Calculated properties

| Formula | Symmetry | System | Method | Cell volume per atom [A^3/atom] |
|---|---|---|---|---|
| scandium bismuth titanium oxide ScBi2TiO6 | R3, no. 146 | -3% biaxial strain parallel to (0001) | PET-MAD-S 1.6 (machine-learned potential) | 13 |